Simulation summary

amorphous Ga2O3 (a-Ga2O3), O atom (bonded to 3 Ga; 2.72 Å from the defect) at an O vacancy (charge 0; the missing O was bonded to 3 Ga; nearest metals Ga at 1.1 Å, Ga at 1.7 Å, Ga at 2.6 Å, Ga at 3.1 Å and Ga at 3.5 Å) by r2SCAN (remark: not checked against measurements; a learned potential made the glass; with the core hole its sign may differ) → initial-state ΔBE(O 1s) vs. the O mean in the defect-free film 0.44 eV, change in the atom's initial-state O 1s binding energy on introducing the defect 0.24 eV
amorphous 3:1:2 indium-gallium-zinc oxide, O atom (bonded to 1 In and 3 Zn at 1.95 to 2.39 Å), defect-free quenched configuration #1 by r2SCAN (remark: such values missed their lab check; a learned potential made the glass; the sign means little, as η is near 1) → oxygen-17 quadrupolar coupling C_Q 3.02 MHz, quadrupole asymmetry parameter η 0.95
monoclinic hafnium(IV) oxide, W substituting for Hf (WHf), ground-state structure at each charge state q by DD-r2SCAN (remark: not checked against measurements) → E(2+/1+) - E_VBM 3.14 eV, dε(+2/+1)/dP, referenced to the VBM 9 meV/GPa, pressure dependence of the (+2/+1) level depth below EC, d(EC − ET)/dP -1 meV/GPa
the aqueous reaction H2O2 + Zr(OH)3(OZrF(OH)2) → ZrF(OH)2(OOH) + Zr(OH)4, undissociated molecules at 1 mol/L in pure water, no explicit solvent by LC-ωPBE-D3(BJ)/SMD//B3LYP-D4 (remark: checked against only a few measurements) → free energy of reaction ΔGr (T = 25 °C) 8.7 kJ/mol
the fcc Cu(111) / C11b Re2Al(103) junction, listed from the bottom up, matched at 18:5 surface cells, strained by up to 1.5%, each crystal's close-packed rows turned from the last one's by 3° by r2SCAN (remark: an idealized interface) → interlayer spacing between the lower Cu and the upper Re2Al 2.20 angstrom, nearest-neighbour Cu–Al distance from the lower Cu to the upper Re2Al 2.48 angstrom, nearest-neighbour Cu–Re distance from the lower Cu to the upper Re2Al 2.58 angstrom
a-InGaZnO4 (cooling rate 270 K/ps), Ga atom (bonded to 5 O at 1.91 to 1.98 Å), defect-free quenched configuration #5 by r2SCAN (remark: such values missed their lab check; a learned potential made the glass) → ⁷¹Ga C_Q 20.3 MHz, quadrupole asymmetry parameter η 0.36
Si(100) 2×1 with both atoms of every dimer bearing one H, etch step (*Si)2(*SiH)GeF + HF(g) + H2O(g) → (*Si)(*SiH)GeF2 + *SiH + H2O(g) (HF breaking the Ge-Si back bond, with H2O as the proton's relay; Ge in place of the reacting Si atom), simulation cell with a 1.18 nm² cross-section parallel to the surface by rev-vdW-DF2//r2SCAN+rVV10 (remark: not checked against measurements) → joint adsorption energy of both molecules prior to reaction, with negative values for bound states -0.97 eV, reaction energy ΔE = E(separated products) − E(separated reactants) 0.01 eV, reaction energy before product desorption, relative to the separated reactants -0.40 eV, reaction energy of the product desorption step 0.41 eV
methylated amorphous SiO2 (a model of SiOCH), with 2.8 Si-CH3 and 1.4 OH per nm², reaction O-[C3H9Si]* + Ta(NMe2)5 → O-Ta(NMe2)4* + [C3H9Si]NMe2 (Ta(NMe2)5 = pentakis(dimethylamido)tantalum) at a full inhibitor layer of (dimethylamino)trimethylsilane (bound by SiMe3(NMe2) + H* → SiC3H9* + C2H7N; 0.7 per nm²), 1.45 nm² cell, gas at 10 Pa by transition-state theory on rev-vdW-DF2//r2SCAN+rVV10 (remark: not checked against measurements; a higher saddle may lie on the way; from a constrained structure, not a true saddle; one patch of a glass that a learned potential made; the slab may have a lower form; with estimated vibrations) → log10[k(250 °C)/s⁻¹] for the adsorbed precursor state reacting -11.8